Calculated properties

PBEsol on HSE06 geometries gives mercury on the silicon site in 4H-silicon carbide (4H, charge state +1, S = 3/2, hexagonal Si site, approximately C_3v symmetry) a summed spin population Σρ(C) of 2.45 electrons, a summed spin population Σρ(Hg) of 0.28 electrons and a summed spin population Σρ(Si) of 0.26 electrons.